GW (G0W0@HSE06) gives LuSc3N4 (space group Pm-3m, No. 221) (start: HSE06) a calculated band gap of 1.21 eV. r2SCAN+U gives CoAl2F9 (space group P-3m1) a crystal density of 3.18 g/cc and a ΔE vs. competing phases of 34 meV atom⁻¹. r2SCAN predicts that LaB9 (space group P-3m1, No. 164) has a shear modulus G of 112 GPa and a Young's modulus of 273 GPa. HSE06 under pressure (with r2SCAN's cells and pressures) predicts that Ba2BeAs2 (space group Cmce) has a derivative of the HSE06 energy gap with respect to ln V of 1.44 eV and a volume deformation potential aV of the smallest direct HSE06 gap of 2.35 eV. r2SCAN+U predicts that CoNbCl6 (space group C2) (remark: the magnetic order is undecided) has a largest atomic magnetic moment of 2.65 μB. r2SCAN predicts that ordered Mg0.5Zn0.5RuGaGe (space group Pmn21, No. 31) has a mean atomic volume of 17.5 Å3/atom. r2SCAN0 gives LiBF4 (space group I-42m, No. 121) a calculated band gap of 12.58 eV. r2SCAN gives Y2Tl3Pb3 (space group Pmmm) a magnetic moment of 0.00 μB per atom. r2SCAN predicts that Gd2GeWO8 (space group I-4, No. 82) has a mean atomic volume of 12.3 Å3/atom. r2SCAN predicts that Cs2GaH4I (space group I-42m) has a crystal density of 3.57 g/cc, a ΔE vs. competing phases of 34 meV atom⁻¹ and a cohesive energy Ec of 2.47 eV atom⁻¹. r2SCAN+rVV10 gives Gd3MgAu4 (space group Im-3m) a crystal density of 12.09 g/cc, a ΔE vs. competing phases of 73 meV atom⁻¹, a cohesive energy Ec of 4.47 eV atom⁻¹ and an electronic density of states at the Fermi level N(EF) of 0.60 per eV per atom. r2SCAN gives MnRhH2 (space group R-3m, No. 166) an E_f of -0.14 eV atom⁻¹. r2SCAN predicts that Ti7W (space group P-1) has a magnetic moment of 0.00 μB per atom. r2SCAN+rVV10 gives CsCrCl3 (space group Pbcn, No. 60) an E_f of -1.88 eV atom⁻¹. r2SCAN predicts that LiSi2BO6 (space group C2, No. 5) has a magnetic moment of 0.00 μB per atom. r2SCAN gives CaNi4In (space group F-43m, No. 216) a mean atomic volume of 14.2 Å3/atom. r2SCAN predicts that LiFeAs (space group Pnma, No. 62) has a magnetic moment of 0.00 μB per atom. PBEsol gives CuZn2GaTe4 (space group I-42m) an E_f of -0.31 eV atom⁻¹. r2SCAN+rVV10 fit to orders gives Cs2CrI4 (space group P4/mmm) a spin-wave bandwidth from exchange constants fitted to magnetic orderings of 3 meV, a θCW (fit to energies of magnetic configurations) of -25 K and a magnon velocity from energy mapping of 2.1 km/s. HSE06+D3 gives BiTeI (space group P63mc, No. 186) a magnetic moment of 0.00 μB per atom. r2SCAN predicts that ordered RbIn0.5Ga0.5H2 (space group Amm2, No. 38) has a crystal density of 3.41 g/cc, a ΔE vs. competing phases of 9 meV atom⁻¹ and a cohesive energy Ec of 2.28 eV atom⁻¹. r2SCAN gives MgAg3Au2 (space group R32, No. 155) a mean atomic volume of 17.4 Å3/atom. r2SCAN predicts that MoSI (space group P-1, No. 2) has a magnetic moment of 0.00 μB per atom. r2SCAN gives EuZn2Al2 (space group I4/mmm) a largest atomic magnetic moment of 6.78 μB, a spontaneous magnetization of 0.00 T, an absolute DOS spin polarization at EF of 0.0 % and an energy gain of the FM state over the most stable alternative spin configuration of -18 meV per magnetic atom. HSE06 predicts that Cs4Pb9 (space group I4mm, No. 107) has a calculated lowest direct bandgap of 1.51 eV. PBE gives ZnCoMn2F8 (space group Immm) an E_f of -2.16 eV atom⁻¹. r2SCAN+rVV10 predicts that TcCl4 (space group Fdd2, No. 43) has a calculated lowest direct bandgap of 1.41 eV. HSE06 gives Mg6Pb2Si (space group Immm) a calculated band gap of 0.25 eV. r2SCAN gives Pb2AlF4 (space group I4/mmm) a mean atomic volume of 16.7 Å3/atom. r2SCAN gives SrAl2C2 (space group Pnma, No. 62) a crystal density of 4.05 g/cc, a ΔE vs. competing phases of 87 meV atom⁻¹ and a cohesive energy Ec of 4.98 eV atom⁻¹. HSE06 predicts that Li2FeGaO4 (space group I-42m, No. 121) has a mean atomic volume of 10.8 Å3/atom. r2SCAN gives Rb3SiF7 (space group P4/mbm) an E_f of -3.33 eV atom⁻¹.